First-principles data

the isolated neutral K–La diatomic system (lowest-energy state found, μ > 0 for La(δ+) polarity) was studied in scalar-relativistic r2SCAN, where its dipole moment (0.6 Å apart) equals -1.06 D, its dipole moment (0.7 Å apart) equals -1.15 D, its dipole moment (0.8 Å apart) equals 0.50 D, its dipole moment (0.9 Å apart) equals 1.76 D, its dipole moment (1 Å apart) equals 2.86 D and its dipole moment (1.1 Å apart) equals 3.54 D.
The reaction [C2H5O]* + Hf(MeCp)2Me(OMe) → Me* + [C2H5O]Hf(MeCp)2(OMe) (Hf(MeCp)2Me(OMe) = methoxo(methyl)bis(methylcyclopentadienyl)hafnium) at a full inhibitor layer of ethanol (bound by EtOH → C2H5O* + ½ H2; 5.7 per nm²) on clean Ru(0001) (in-plane cell area 1.57 nm², pressure of the gas 10 Pa) was studied in transition-state theory on rev-vdW-DF2//r2SCAN+rVV10 (remark: not checked against measurements; an unconfirmed saddle; with estimated vibrations), where its log10 of the rate constant of the reaction from the adsorbed state in s⁻¹ (250 °C) equals -9.1.
Within DFT (r2SCAN), an O atom (bonded to 2 In, 1 Ga and 1 Zn; 3.09 Å from the defect) at an O vacancy holding one H (charge -1; as H on metal; the missing O was bonded to 1 In, 1 Ga and 1 Zn; nearest metals In at 1.8 Å, Zn at 1.9 Å, Ga at 2.1 Å, In at 2.7 Å and In at 3.5 Å) in amorphous InGaZnO4 (remark: not checked against measurements; a learned potential made the glass; it may ionize in a larger cell; metals trap two of the electrons, and in HSE06 such forms are almost never as stable as charge +1; without the cell's charged background, about 0.2 eV higher per unit of positive charge; with the core hole its sign may differ) is found to have an initial-state O 1s binding-energy shift (relative to its element's mean in the defect-free film) of 0.22 eV and an initial-state O 1s binding-energy shift (relative to the same atom without the defect) of -0.33 eV.
Within optB88-vdW//r2SCAN+rVV10, the reaction Mo(C6H6)2 → Mo(C6H6)* + C6H6 at a full inhibitor layer of aniline (bound by aniline + OH* → C6H6N* + H2O; 4.5 per nm²), less one molecule per cell, on a-Al2O3 with a surface OH coverage of 7.2 per nm² (1.11 nm² of surface per supercell) (remark: not checked against measurements; from a constrained structure, not a true saddle; one patch of a glass that a learned potential made; the constraint may raise the top; the slab has a lower form) is found to have an activation barrier (from the adsorbed state) of 4.99 eV.